Simulation summary

substitutional Zr impurity at a lattice site 5.2 Å beneath the (111) surface of Mo by rev-vdW-DF2 => height h of Zr above the top atoms of the bare surface -5.13 Å, shift of Zr from its lattice site 0.06 Å, d_min(Zr–Mo) 2.70 Å, q_Bader(Zr) 1.01 e, Δr_max (host atoms) 0.09 Å